DFT results

Q: What does r²SCAN-D4//ωB97X-D3(BJ) give for the gas-phase dissociative electron attachment e⁻ + Ir(O2CH) → Ir⁻ + O2CH (remark: not checked against measurements; a ground state's spin is unsure)?
A: The 0 K thermochemical limit for the reaction is 1.47 eV.

Task: estimate the PBEsol result for boron diffusing interstitially in face-centered cubic rhodium (path: the lowest for long-range travel) (remark: this method missed its lab check).
Answer: migration volume ΔVm = ∂Em/∂P 3.0 Å3, strain derivative of the migration barrier for biaxial strain in the (111) plane (tensile positive), minimum over orientations -182 meV/%, strain derivative of the migration barrier for biaxial strain in the (111) plane (tensile positive), maximum over orientations -49 meV/% and strain coefficient of the migration energy under uniaxial tension along [100] -22 meV/%